Simulation summary

infinite-layer CuSrO2 (P4/mmm, no. 123); r2SCANh; magnetic moment per atom 0.00 μB/atom
trigonal AlCaGeH (P3m1, no. 156); GGA-PBE; magnetic moment per atom 0.00 μB/atom
tetragonal ReW4Si3 (I4/mcm, no. 140); r²SCAN; magnetic moment per atom 0.00 μB/atom
orthorhombic AlBeCuS3 (C222, no. 21); GGA-PBE; magnetic moment per atom 0.00 μB/atom
orthorhombic Rh2EuSb (Cmcm, no. 63); r²SCAN (remark: the magnetic order is undecided); magnetic moment per atom 0.00 μB/atom
cubic RuFeSb (F-43m, no. 216); r²SCAN; magnetic moment per atom 1.00 μB/atom
monoclinic Na3BN2 (C2/m, no. 12); r²SCAN; magnetic moment per atom 0.00 μB/atom
rhombohedral Al2ZnC2 (R-3m, no. 166); r²SCAN; magnetic moment per atom 0.00 μB/atom
cubic NH4BH4 (F-43m, no. 216); GGA-PBE; magnetic moment per atom 0.00 μB/atom
orthorhombic VTa4HfO3 (Pmn21, no. 31); GGA-PBE; magnetic moment per atom 0.00 μB/atom
cubic Mn3Sb (Pm-3m, no. 221); GGA-PBE; magnetic moment per atom 0.51 μB/atom
tetragonal ZnCu2GeSe4 (P-42c, no. 112); r²SCAN; magnetic moment per atom 0.00 μB/atom
orthorhombic BeMgO2 (Pna21, no. 33); r²SCAN; magnetic moment per atom 0.00 μB/atom
monoclinic WNbKO6 (Cc, no. 9); r2SCAN+rVV10; magnetic moment per atom 0.00 μB/atom
Y3Pt2Ga9 (Immm); r²SCAN; magnetic moment per atom 0.00 μB/atom
tetragonal CrMnK2F6 (I4/mmm, no. 139); r²SCAN; magnetic moment per atom 0.40 μB/atom